Calculated properties

HfPdAl₂ in P4/mmm by r2SCAN meta-GGA -> DOS at EF with SOC 0.27 per eV per atom
Ba₂RhSn₂ in C2/m by r2SCAN meta-GGA -> DOS at EF with SOC 0.50 per eV per atom
Ca₂NiIr₃Ga₄ in P4̄m2 by r2SCAN meta-GGA -> DOS at EF with SOC 0.36 per eV per atom
SrCuOsO5 in C2/c by r2SCAN meta-GGA -> DOS at EF with SOC 0.32 per eV per atom
Sr₂Au₄In₅ in Immm by r2SCAN meta-GGA -> DOS at EF with SOC 0.36 per eV per atom
Cs₄TlPb₃F₁₂ in Im3̄m by r2SCAN meta-GGA -> DOS at EF with SOC 0.16 per eV per atom
PbEuCu₂F₈ in I422 by r2SCAN meta-GGA -> DOS at EF with SOC 0.66 per eV per atom
K₅Pu₃O₁₂ in P6̄2m by r2SCAN meta-GGA -> DOS at EF with SOC 0.27 per eV per atom
ScZrRhIr in F4̄3m by r2SCAN meta-GGA -> DOS at EF with SOC 0.64 per eV per atom, atomisation energy per atom including spin-orbit effects 6.30 eV atom⁻¹
Mg₂IrBi in P4/mmm by r2SCAN meta-GGA -> DOS at EF with SOC 0.32 per eV per atom
IrPtZn₆ in Pmm2 by r2SCAN meta-GGA -> DOS at EF with SOC 0.29 per eV per atom, atomisation energy per atom including spin-orbit effects 2.88 eV atom⁻¹
SrIr₄Ga₆ in P6̄m2 by r2SCAN meta-GGA -> DOS at EF with SOC 0.30 per eV per atom
Tm₃Os in Pnma by r2SCAN meta-GGA -> DOS at EF with SOC 0.61 per eV per atom
Ta₂FeGa₃ in P6₃/mmc by r2SCAN meta-GGA -> DOS at EF with SOC 0.29 per eV per atom
Sr₂Ir₄ZnGe₃ in P4̄m2 by r2SCAN meta-GGA -> DOS at EF with SOC 0.36 per eV per atom
Ca8Ir2Zn in Cm by r2SCAN meta-GGA -> DOS at EF with SOC 0.58 per eV per atom, atomisation energy per atom including spin-orbit effects 3.03 eV atom⁻¹
BaMgIrSi in P4/nmm by r2SCAN meta-GGA -> DOS at EF with SOC 0.35 per eV per atom
marcasite chromium diantimonide by r2SCAN meta-GGA -> DOS at EF with SOC 0.24 per eV per atom
TaNbW₆ in P4/mmm by r2SCAN meta-GGA -> DOS at EF with SOC 0.38 per eV per atom, atomisation energy per atom including spin-orbit effects 7.51 eV atom⁻¹
Pd₂PtGa in P4/mbm by r2SCAN meta-GGA -> DOS at EF with SOC 0.64 per eV per atom
NbFeSn₂ in I4mm by r2SCAN meta-GGA -> DOS at EF with SOC 0.54 per eV per atom
TaNi₁₂Si₃ in P4/mmm by r2SCAN meta-GGA -> DOS at EF with SOC 0.21 per eV per atom, atomisation energy per atom including spin-orbit effects 5.17 eV atom⁻¹
Hf in Im-3m by r2SCAN meta-GGA -> DOS at EF with SOC 1.81 per eV per atom, atomisation energy per atom including spin-orbit effects 5.81 eV atom⁻¹; vs lab value: Hf (P63/mmc): cohesive energy 619.2 kJ/mol (enthalpy of atomisation)
Pd₃Bi in I4/mmm by r2SCAN meta-GGA -> DOS at EF with SOC 0.34 per eV per atom
Co₄NiRhIr₂ in P4/mmm by r2SCAN meta-GGA -> DOS at EF with SOC 0.78 per eV per atom, atomisation energy per atom including spin-orbit effects 5.10 eV atom⁻¹
Ti₅MnSb₂ in I4/mcm by r2SCAN meta-GGA -> DOS at EF with SOC 0.92 per eV per atom
Ag₆HfF₁₂ in R3̄ by r2SCAN meta-GGA -> DOS at EF with SOC 0.45 per eV per atom
Hf2CuSi2 in C2/m by r2SCAN meta-GGA -> DOS at EF with SOC 0.36 per eV per atom, atomisation energy per atom including spin-orbit effects 5.77 eV atom⁻¹
SrLaAgAu in Amm2 by r2SCAN meta-GGA -> DOS at EF with SOC 0.75 per eV per atom
Fe3PdPt2 in Imma by r2SCAN meta-GGA -> DOS at EF with SOC 0.63 per eV per atom
Ti3SnB in Pm-3m by r2SCAN meta-GGA -> DOS at EF with SOC 0.64 per eV per atom
Ag₅Au₅Ga₂ in C2/m by r2SCAN meta-GGA -> DOS at EF with SOC 0.27 per eV per atom